an N vacancy near the interface of SiO2 on the polar faces of Al0.25Ga0.75N, 3.9 Å into the Al0.25Ga0.75N from interface 1, the metal face, (0001), of Al0.25Ga0.75N against SiO2, at a site bonded to 2 Al + 2 Ga; r²SCAN (remark: one site in one model; a metastable level in HSE06; includes a wider rearrangement of the stack; not converged with the cell's size; an unsure charge correction; the same calculation in HSE06 missed its lab check); Et − Ev (+3/+2), Al0.25Ga0.75N 0.07 eV